First-principles data

gaseous Zn(OH)(iPr-amd), name: (N,N'-diisopropylacetamidinato)(hydroxo)zinc by r2SCAN-D4//ωB97X-D3(BJ) (remark: not checked against measurements; the ion is at best metastable; a dipole-bound anion wouldn't show in this basis) → adiabatic electron affinity (AEA) -0.06 eV
Re(0001) with 1.0 F per nm² on its terrace, etch step *ReF4 + *F → ReF5(g) (the Re is an adatom, and takes F from the terrace), 1.05 nm² cell by rev-vdW-DF2//r2SCAN+rVV10 (remark: not checked against measurements; a higher saddle may lie on the way; the open-shell product is less sure) → effective barrier including desorption, defined as the largest rise from any state to a later state 3.72 eV
reactant complex for gas-phase abstraction from RuCl2(CO)3 by SiH3 to give RuCl(CO)3 and SiH3Cl, doublet by ωB97M-V//ωB97X-D3(BJ) (remark: not checked against measurements) → enthalpy change from the free reactants at 298 K -129.7 kJ mol⁻¹
the reaction SiH2F* → SiH2* + F* on Ir(211) by r2SCAN+rVV10//rev-vdW-DF2 (remark: not checked against measurements; a pose with a barely broken bond is lower) → reaction energy with each species adsorbed separately 0.19 eV
hexafluorobutadiene adsorbed on bare Rh(111), coverage 1.01 per nm², intact by rev-vdW-DF2 (remark: the same calculation in r2SCAN+rVV10 missed its lab check) → adsorbate binding energy E_b (more negative = stronger binding) -2.73 eV
gaseous AlMe3(thf), name: trimethyl(tetrahydrofuran)aluminium by B2GP-PLYP-D3(BJ)//ωB97X-D3(BJ) (remark: not checked against measurements) → vertical ionization energy 8.72 eV, AIE 7.58 eV
NH2(a) → NH(a) + H(a) on the Ru(10-11) facet by optB88-vdW//rev-vdW-DF2 (remark: the same calculation in rev-vdW-DF2 missed its lab check) → activation energy (E_a) relative to the adsorbed reactant state 0.81 eV
polar orthorhombic (space group No. 29) HfO2 co-substituted with Y (6.25% of cation sites) and Sc (6.25% of cation sites) plus compensating O-site vacancies (3.12% of O sites), stress-free, one quasi-random Hf28Y2Sc2O62 cell by r2SCAN → mean strain-clamped static permittivity, electronic plus ionic 21.6, ε_a at fixed strain (static, long axis) 19.3, ε_22^S (static) 22.2, ε_33^S (static, polar axis c) 23.4
a-InGaZnO4 at a low density of 5.53 g/cm³, O atom (neighbours Ga at 1.86 Å (which has 4 O), Zn at 1.95 Å (4 O), In at 2.19 Å (5 O); H at 1.76 Å; 1.76 Å from the defect) with the most spin in its sphere at an O vacancy holding two H (charge +1; as two H on metals; the missing O was bonded to 2 In, 1 Ga and 1 Zn; nearest metals Ga at 1.7 Å, Zn at 2.0 Å, In at 2.6 Å, In at 2.9 Å and Ga at 3.1 Å) by r2SCAN (remark: a learned potential made the glass; the structure isn't a minimum in HSE06; this form is never the stable one in HSE06) → ¹⁷O isotropic hyperfine coupling constant -118 MHz, principal value of A(¹⁷O) with the smallest magnitude -69.0 MHz, principal ¹⁷O HFCC (middle in magnitude) -71.0 MHz, ¹⁷O hyperfine coupling A_zz (largest-magnitude principal value) -213 MHz
Mo monomer on W(110) with a quarter of the first-layer atoms replaced by Si by transition-state theory on r2SCAN+rVV10 (remark: not checked against measurements; the added element's arrangement is assumed; the prefactor is assumed, and may be tenfold off) → atomic exchange rate per path, adatom with surface atom, at 25 °C 72 s⁻¹, atomic exchange rate per path, adatom with surface atom, at 100 °C 11000 s⁻¹, atomic exchange rate per path, adatom with surface atom, at 250 °C 3.2e+06 s⁻¹, atomic exchange rate per path, adatom with surface atom, at 400 °C 7.5e+07 s⁻¹
amorphous Al2O3 with 7.2×10¹⁴ OH/cm², reaction O-[C10H23Si]* + MoCl5 → O-MoCl4* + [C10H23Si]Cl at a full inhibitor layer of (dimethylamino)dimethyl(octyl)silane (bound by SiMe2(nOct)(NMe2) + H* → SiC10H23* + C2H7N; 2.7 per nm²), less one molecule per cell,, 1.11 nm² cell by optB88-vdW//r2SCAN+rVV10 (remark: not checked against measurements; an unconfirmed saddle; energies may be too low, as the slab itself rearranged; one patch of a glass that a learned potential made; the slab has a lower form) → energy of the transition state with respect to the separated reactants 0.03 eV, activation barrier from the adsorbed state 1.03 eV
single Cu atom adsorbed on a suspended 2H-WSe2 monolayer by HSE06 (remark: such sites, shapes and spins missed their lab check) → h_Cu above the outer atomic plane (q = 0) 1.56 Å, Bader partial charge on the Cu atom, cell charge 0 0.23 e, overall spin moment when the charge is -1 0.0 μB, Cu–Se bond length to the nearest neighbor (q = -1) 2.61 Å, h_Cu above the outer atomic plane (q = -1) 1.86 Å, Bader partial charge on the Cu atom, cell charge -1 0.01 e
titanium boride (TiB) [Pnma] by TASK (remark: not checked against measurements) → specific Sharvin conductance, (001) plane 0.559 ×10¹⁵ S/m², specific Sharvin conductance, (100) plane 0.504 ×10¹⁵ S/m², specific Sharvin conductance, (010) plane 1.02 ×10¹⁵ S/m², specific Sharvin conductance, (110) plane 0.937 ×10¹⁵ S/m², specific Sharvin conductance, (101) plane 0.532 ×10¹⁵ S/m², specific Sharvin conductance, (011) plane 0.893 ×10¹⁵ S/m²
gallium arsenide (GaAs) [F-43m], under a constant hydrostatic pressure of 8 GPa, in tension along [100], other stresses relaxed, stress and strain counted from the hydrostatic state by r2SCAN (remark: past the first instability in r2SCAN) → ΔH at tensile strain ε = 27.5% 466.1 meV atom⁻¹, ΔH at tensile strain ε = 28.7% 501.0 meV atom⁻¹, ΔH at tensile strain ε = 30% 538.3 meV atom⁻¹, ΔH at tensile strain ε = 32.5% 606.5 meV atom⁻¹
an isolated pair of neutral S and Hg atoms, lowest electronic state found, relative to the separate atoms by scalar-relativistic MP2 (remark: not checked against measurements) → interaction energy at a separation of 0.45 Å 2507.2 eV, interaction energy at a separation of 0.5 Å 1820.6 eV, interaction energy at a separation of 0.7 Å 615.3 eV, interaction energy at a separation of 0.8 Å 371.5 eV, interaction energy at a separation of 0.9 Å 226.1 eV, interaction energy at a separation of 1 Å 140.1 eV
monoclinic (P21/c) HfO2 with Y on 12.5% of the cation sites, Ti on 6.25% of the cation sites and compensating vacancies on 3.12% of the O sites, stress-free, one quasi-random Hf26Y4Ti2O62 cell by HSE06 (remark: not checked against measurements) → calculated band gap E_g (counting any defect levels) 4.57 eV